Simulation summary

compound	system	method	remark	result
Ti(NMe2)4 adsorbed on bare Si(100), with buckled dimers (p(2×2))	coverage 0.85 per nm², intact	r2SCAN+rVV10	partly dissociated, with a bond stretched by over 18%	slab deformation energy 0.78 eV; distortion energy of the adsorbate, E_dist,ads 3.15 eV; adsorbate-surface interaction energy E_int at the adsorbed geometry -7.48 eV; ΔEc,nl on adsorption (nonlocal dispersion term) -0.84 eV
Si2Cl6 adsorbed on TiN(111), with a full layer of O in the places of the next N	coverage 1.08 per nm², intact	r2SCAN+rVV10	an idealized termination	slab deformation energy 0.00 eV; distortion energy of the adsorbate, E_dist,ads 0.07 eV; adsorbate-surface interaction energy E_int at the adsorbed geometry -0.61 eV; ΔEc,nl on adsorption (nonlocal dispersion term) -0.51 eV
SiMe3Cl adsorbed on aminated monoclinic HfO2(001), with 3.8 bridging NH2 and 3.8 bridging OH per nm²	coverage 0.95 per nm², intact	r2SCAN+rVV10	the surface is metastable, as it has a lower form; at best metastable, as a reacted form is lower in r2SCAN+rVV10	slab deformation energy 0.02 eV; distortion energy of the adsorbate, E_dist,ads 0.02 eV; adsorbate-surface interaction energy E_int at the adsorbed geometry -0.58 eV; ΔEc,nl on adsorption (nonlocal dispersion term) -0.35 eV
COS adsorbed on amorphous SiO2 with 4.1 OH per nm²	coverage 0.69 per nm², intact	r2SCAN+rVV10	one small patch, and a learned potential made the glass; the surface is metastable, as it has a lower form	slab deformation energy 0.06 eV; distortion energy of the adsorbate, E_dist,ads 0.01 eV; adsorbate-surface interaction energy E_int at the adsorbed geometry -0.53 eV; ΔEc,nl on adsorption (nonlocal dispersion term) -0.20 eV; adsorption-induced change in zero-point energy 0.02 eV; ω_max of the adsorbate (harmonic) 2070 cm^-1